Calculations on CaCu3Ni4O12 (space group Im-3) with r2SCAN yield a spin-wave stiffness constant D of 761 meV Å² and a magnetic exchange stiffness (Aex) of 5.0 pJ/m. Calculations on InRhSbO6 (space group P-31c) with r2SCAN yield a spin-wave stiffness constant D of 281 meV Å² and a magnetic exchange stiffness (Aex) of 1.1 pJ/m. With r2SCAN, we obtain for Ag3Cd4F12 (space group Im-3) a spin-wave stiffness constant D of 71 meV Å² and a magnetic exchange stiffness (Aex) of 0.09 pJ/m. With r2SCAN, we obtain for Na4Cd3PaO8 (space group R-3m) a spin-wave stiffness constant D of 533 meV Å² and a magnetic exchange stiffness (Aex) of 1.0 pJ/m. With r2SCAN, we obtain for Ag4SnF10 (space group I4/m) a spin-wave stiffness constant D of 137 meV Å² and a magnetic exchange stiffness (Aex) of 0.55 pJ/m. Calculations on Ag3RhCl2F6 (space group C2/m) with r2SCAN yield a spin-wave stiffness constant D of 163 meV Å² and a magnetic exchange stiffness (Aex) of 0.53 pJ/m. With r2SCAN, we obtain for MoNiPt2 (space group I4/mmm) a spin-wave stiffness constant D of 283 meV Å² and a magnetic exchange stiffness (Aex) of 0.78 pJ/m. With r2SCAN, we obtain for BaCo4Sn6 (space group I-42m) a spin-wave stiffness constant D of 785 meV Å² and a magnetic exchange stiffness (Aex) of 2.9 pJ/m. With r2SCAN, we obtain for VCrRu (space group Amm2) a spin-wave stiffness constant D of 1900 meV Å² and a magnetic exchange stiffness (Aex) of 20 pJ/m. With r2SCAN, we obtain for Ag2F3 (space group R-3c) a spin-wave stiffness constant D of 680 meV Å² and a magnetic exchange stiffness (Aex) of 3.6 pJ/m. Calculations on RhPdPt2 (space group P4/mmm) with r2SCAN yield a spin-wave stiffness constant D of 408 meV Å² and a magnetic exchange stiffness (Aex) of 6.1 pJ/m. Calculations on In2Rh2O7 (space group Fd-3m) with r2SCAN yield a spin-wave stiffness constant D of 562 meV Å² and a magnetic exchange stiffness (Aex) of 3.7 pJ/m. Calculations on Sc6NiSn2 (space group P-62m) with r2SCAN yield a spin-wave stiffness constant D of 635 meV Å² and a magnetic exchange stiffness (Aex) of 4.9 pJ/m. With r2SCAN+rVV10, we obtain for ordered CrSI0.5Cl0.5 (space group Pmm2) a spin-wave stiffness constant D of 44 meV Å² and a magnetic exchange stiffness (Aex) of 0.78 pJ/m. With r2SCAN, we obtain for Ba3Ga2NbO9 (space group P-3m1) a spin-wave stiffness constant D of 624 meV Å² and a magnetic exchange stiffness (Aex) of 1.3 pJ/m. Calculations on Rb2CaZn3F12 (space group R-3m) with r2SCAN yield a spin-wave stiffness constant D of 396 meV Å² and a magnetic exchange stiffness (Aex) of 1.1 pJ/m. Calculations on Ni2FeSe4 (space group C2/m) with r2SCAN yield a spin-wave stiffness constant D of 1090 meV Å² and a magnetic exchange stiffness (Aex) of 6.1 pJ/m. Calculations on Hf2Ti3Ir (space group P63/mmc) with r2SCAN yield a spin-wave stiffness constant D of 154 meV Å² and a magnetic exchange stiffness (Aex) of 0.54 pJ/m. With r2SCAN, we obtain for SrCaF5 (space group P4/mmm) a spin-wave stiffness constant D of 199 meV Å² and a magnetic exchange stiffness (Aex) of 0.87 pJ/m. With r2SCAN, we obtain for Sr2MgRuO6 (space group Fm-3m) a spin-wave stiffness constant D of 154 meV Å² and a magnetic exchange stiffness (Aex) of 1.0 pJ/m. With r2SCAN, we obtain for La2MgAlO6 (space group R-3) a spin-wave stiffness constant D of 846 meV Å² and a magnetic exchange stiffness (Aex) of 2.9 pJ/m. With r2SCAN, we obtain for Ag3MoI2Br6 (space group C2/m) a spin-wave stiffness constant D of 765 meV Å² and a magnetic exchange stiffness (Aex) of 1.1 pJ/m. With r2SCAN, we obtain for Pd3Pt (space group I4/mmm) a spin-wave stiffness constant D of 937 meV Å² and a magnetic exchange stiffness (Aex) of 11 pJ/m. With r2SCAN, we obtain for Ba4Ir2O9 (space group P-3m1) a spin-wave stiffness constant D of 170 meV Å² and a magnetic exchange stiffness (Aex) of 1.1 pJ/m. With r2SCAN, we obtain for Rb3Ca4F12 (space group Im-3) a spin-wave stiffness constant D of 374 meV Å² and a magnetic exchange stiffness (Aex) of 0.42 pJ/m. Calculations on Ac3Ni2GaO9 (space group P-3m1) with r2SCAN yield a spin-wave stiffness constant D of 562 meV Å² and a magnetic exchange stiffness (Aex) of 2.5 pJ/m. Calculations on post-perovskite CaRhO3 with r2SCAN yield a spin-wave stiffness constant D of 195 meV Å² and a magnetic exchange stiffness (Aex) of 1.4 pJ/m. Calculations on Ba2ZnRuO6 (space group Fm-3m) with r2SCAN yield a spin-wave stiffness constant D of 151 meV Å² and a magnetic exchange stiffness (Aex) of 0.92 pJ/m. With r2SCAN, we obtain for V2CrFe (space group Fm-3m) a spin-wave stiffness constant D of 10000 meV Å² and a magnetic exchange stiffness (Aex) of 45 pJ/m. Calculations on Sc8CoAg2 (space group C2/m) with r2SCAN yield a spin-wave stiffness constant D of 516 meV Å² and a magnetic exchange stiffness (Aex) of 0.79 pJ/m.